First-principles data

Q: What does r2SCAN+SOC give for Li7TaO6 (space group R3) (-1.5% biaxial strain in the (11-20) plane)?
A: The energy relative to the unstrained cell is 2.580 meV/atom and the mean in-plane stress, positive in tension is -3.031 GPa.

Q: What does rSCAN give for Ba2NiCu (space group R3m)?
A: The density of states within about 0.2 eV of the Fermi level is 0.983 states/eV per atom and the mean Fermi velocity is 2.818 10⁵ m/s.

Q: What does HSE06 give for tetragonal BaMoO4 (+1.6% [100] uniaxial strain)?
A: The computed band gap is 5.57 eV.
In the lab, unstrained BaMoO4 (scheelite, I41/a) shows an optical gap of 4.3 eV (powder, solid-state synthesis at 900 C, crystallite size 154 nm, UV-Vis absorption).

Task: estimate the rev-vdW-DF2 result for LiHF (space group C2/m).
Answer: formation energy -1.99 eV/atom

Task: estimate the LDA (VWN) result for CoNiW2P4 (space group P-3m1).
Answer: density of states within about 0.2 eV of the Fermi level 0.330 states/eV per atom

Task: estimate the vdW-DF3-opt1 result for Mg2Hg2Se3Te (space group P3m1) (remark: without LO-TO splitting).
Answer: highest zone-center phonon 304 cm-1

Q: What does r2SCAN give for NiMoO3 (space group R-3) (biaxial ε∥ = +1%, (0001) plane)?
A: The volume is 10.3 Å³/atom.

Q: What does PBEsol give for Na2HgSnS4 (space group I-4)?
A: The static dielectric constant is 10.1.

Q: What does SOGGA give for Ga2Al2N3Sb (space group Cm)?
A: The volume is 15.0 Å³/atom.

Task: estimate the HSE06 result for HfAuAl (space group F-43m).
Answer: computed smallest direct gap 1.054 eV

Q: What does LDA give for alpha-NaFeO2-type SrHfN2 (biaxial ε∥ = +1%, (0001) plane)?
A: The energy relative to the unstrained cell is 3.437 meV/atom and the mean in-plane stress, positive in tension is 3.893 GPa.

Task: estimate the PBEsol result for InCu2Sb (space group R-3m).
Answer: density of states within about 0.2 eV of the Fermi level 0.377 states/eV per atom and mean Fermi velocity 11.04 10⁵ m/s

Q: What does HSE06 give for Mg3Hg2ZnS6 (space group P3m1)?
A: The lowest optical phonon at the zone centre (negative if imaginary) is 24.24 cm⁻¹.

Task: estimate the PBEsol result for WCu4Al3 (space group I4/mmm).
Answer: volume 13.0 Å³/atom

Task: estimate the r2SCAN result for β-Si3N4 (space group P63/m).
Answer: lattice constant a 7.604 Å, lattice constant c 2.905 Å, density 3.202 g/cm³ and mean distance to the nearest neighbour 1.731 Å
Experimentally, Si3N4 (P63/m) has a = 7.586, c = 2.902 Å (β) and a density of 3190 kg/m³ (β, theoretical pore-free density).

Q: What does HSE06 give for Mg4PdTl (space group I422) (remark: without LO-TO splitting)?
A: The highest zone-center phonon is 253 cm-1.

Task: estimate the r2SCAN+D3(BJ)-ATM+SOC result for K3Ag3Bi2 (space group R-3m).
Answer: volume 31.0 Å³/atom

Q: What does r2SCAN give for Ba2Ca4SeS5 (space group C2/m)?
A: The density is 3.435 g/cm³, the mean distance to the nearest neighbour is 2.875 Å, the lattice constant a is 7.405 Å, the lattice constant b is 12.74 Å, the lattice constant c is 7.403 Å and the β of the conventional cell is 111.1 °.

Task: estimate the HSE06+D3(BJ) result for HfSe3 (space group P2_1/m) (+1.5% [010] uniaxial strain).
Answer: volume 22.4 Å³/atom

Task: estimate the LDA result for Ti2Si3C5 (space group I-4m2).
Answer: formation energy -0.12 eV/atom

Q: What does PBEsol give for Nb4AgPd (space group Cmmm)?
A: The density of states within about 0.4 eV of the Fermi level is 0.665 states/eV per atom, the highest zone-centre vibration of the computed cell is 244.3 cm⁻¹ and the energy of mixing from Nb2Pd and Nb2Ag in the Fmmm structure is -2.334 meV/atom.

Q: What does r2SCAN+D3(BJ)-ATM give for MgWPt2 (space group P4/mmm)?
A: The volume is 15.3 Å³/atom.

Task: estimate the r2SCAN result for ThCr2Si2-type LaCo2P2 (space group I4/mmm) (under an applied pressure of 2 GPa).
Answer: magnetic moment 0.25 μB/atom
In the lab, LaCo2P2 (I4/mmm) at ambient pressure shows a saturation moment per atom of 0.16 μB.

Q: What does r2SCAN give for BaNi3O4 (space group Cmmm)?
A: The density is 5.357 g/cm³, the mean distance to the nearest neighbour is 1.973 Å, the lattice constant a is 5.360 Å, the lattice constant b is 10.82 Å, the lattice constant c is 4.036 Å and the mean distance from the Ni site to its 4 nearest neighbours is 1.874 Å.